gas-phase reaction Ti(C5Me5)(OMe)3 + HF → Ti(C5Me5)F(OMe)2 + MeOH by ωB97M-V//PBE0-D3(BJ) (remark: not checked against measurements) => reaction enthalpy at 298 K -49.3 kJ mol⁻¹, reaction Gibbs energy, Δ<sub>r</sub>G, at T = 298 K and p = 1 bar -58 kJ mol⁻¹, reaction Gibbs energy, Δ<sub>r</sub>G, at T = 500 K and p = 1 bar -64 kJ mol⁻¹, reaction Gibbs energy, Δ<sub>r</sub>G, at T = 700 K and p = 1 bar -70 kJ mol⁻¹
the gas-phase protolysis Rh(acac)(cod) + CH3OH → Rh(CH3O)(cod) + Hacac, Hacac: acetylacetone (enol), acac: acetylacetonate, cod: 1,5-cyclooctadiene by r2SCAN-D4//ωB97X-D3(BJ) (remark: the same calculation in ωB97M-V missed its lab check on transition metals' reaction enthalpies) => enthalpy of reaction at 298 K 123.4 kJ mol⁻¹
gas-phase reaction Zn(iPr-amd)(C2H5) → Zn(CH3CH(CH3)NC(CH3)NH)(C2H5) + CH3CHCH2, iPr-amd: N,N'-diisopropylacetamidinate by r2SCAN+rVV10//PBE0-D3(BJ) (remark: not checked against measurements) => reaction enthalpy at 298 K 81.5 kJ mol⁻¹
vapor-phase conversion of PtCl2(CO) into PtH(OH)Cl2(CO) via H2O oxidative addition by CCSD(T)//ωB97X-D3(BJ) (remark: the same calculation in ωB97M-V missed its lab check on transition metals' reaction enthalpies) => enthalpy of reaction at 298 K 48.6 kJ mol⁻¹
the gas-phase reaction Ni(CH2CHCH2)2 → NiH(CH2CHCH2) + CH2CCH2 by CCSD(T)//PBE0-D3(BJ) (remark: not checked against measurements; a large T1 diagnostic) => reaction enthalpy at 298 K 315.1 kJ mol⁻¹
abstraction reaction ZnCl<sub>2</sub> + SiH<sub>3</sub> → ZnCl + SiH<sub>3</sub>Cl in the gas phase by r2SCAN-D4//ωB97X-D3(BJ) => enthalpy of reaction at 298 K -21.9 kJ mol⁻¹
gas-phase reaction GaH2F → GaH + HF by CCSD(T)//PBE0-D3(BJ) (remark: not checked against measurements) => reaction enthalpy at 298 K 147.7 kJ mol⁻¹
gas-phase reaction BEt3 + H2S → BEt2(SH) + C2H6 by CCSD(T)//PBE0-D3(BJ) (remark: not checked against measurements) => reaction enthalpy at 298 K -85.1 kJ mol⁻¹
homogeneous gas reaction WOF<sub>4</sub> + HCl → W(OH)ClF<sub>4</sub> (addition route) by ωB97M-V//ωB97X-D3(BJ) (remark: not checked against measurements) => enthalpy of reaction at 298 K 0.2 kJ mol⁻¹, ΔG of reaction at 100 °C and 1 bar 46.6 kJ mol⁻¹, ΔG of reaction at 200 °C and 1 bar 59.2 kJ mol⁻¹, ΔG of reaction at 300 °C and 1 bar 71.7 kJ mol⁻¹, ΔG of reaction at 400 °C and 1 bar 84.0 kJ mol⁻¹
the gas-phase reaction Al(CH3CH(CH2)CH3)2(EtCp) → Al(cyclo[C(CH2)CHCHCHCH])(CH3CH(CH2)CH3)2 + CH3 by r2SCAN+rVV10//PBE0-D3(BJ) (remark: not checked against measurements) => reaction enthalpy at 298 K 281.0 kJ mol⁻¹
gas-phase reaction SiFI3 → SiFI + I2 by ωB97M-V//PBE0-D3(BJ) (remark: not checked against measurements) => reaction enthalpy at 298 K 272.2 kJ mol⁻¹
the gas-phase reaction Ca(OEt)2 → CaH(OEt) + MeCHO by ωB97M-V//PBE0-D3(BJ) (remark: not checked against measurements) => reaction enthalpy at 298 K 217.5 kJ mol⁻¹, reaction Gibbs energy, Δ<sub>r</sub>G, at T = 298 K and p = 1 bar 167 kJ mol⁻¹, reaction Gibbs energy, Δ<sub>r</sub>G, at T = 500 K and p = 1 bar 131 kJ mol⁻¹, reaction Gibbs energy, Δ<sub>r</sub>G, at T = 700 K and p = 1 bar 95 kJ mol⁻¹
the gas-phase reaction SiH3CH3 → SiHCH3 + H2 by r2SCAN+rVV10//PBE0-D3(BJ) (remark: not checked against measurements) => reaction enthalpy at 298 K 250.9 kJ mol⁻¹
gas-phase reaction SbEt3 + H2O → SbEt2(OH) + C2H6 by r2SCAN-D4//PBE0-D3(BJ) (remark: not checked against measurements) => reaction enthalpy at 298 K -50.0 kJ mol⁻¹
vapor-phase conversion of Ru(C<sub>6</sub>H<sub>6</sub>) into RuH(C<sub>6</sub>H<sub>6</sub>)(NH<sub>2</sub>) via NH<sub>3</sub> oxidative addition by r2SCAN-D4//ωB97X-D3(BJ) (ωB97X-V for some structures) (remark: the same calculation in ωB97M-V missed its lab check on transition metals' reaction enthalpies) => enthalpy of reaction at 298 K -192.7 kJ mol⁻¹
the gas-phase reaction Al(N(CH3)2)2(hfac) → Al(N(CH3)2)2 + hfac, hfac: hexafluoroacetylacetonate by r2SCAN+rVV10//PBE0-D3(BJ) (remark: not checked against measurements) => reaction enthalpy at 298 K 563.0 kJ mol⁻¹